ordered Hf0.5Ti0.5H2 (P4/mmm) by PBEsol => bulk modulus 152 GPa
trigonal Mg3As2 by PET-OMAD-S (machine-learned potential) => bulk modulus 54 GPa
WTa2Pt (P4/mmm) by PBEsol => bulk modulus 264 GPa
CaCdC2O6 (R-3) by PBEsol => bulk modulus 90 GPa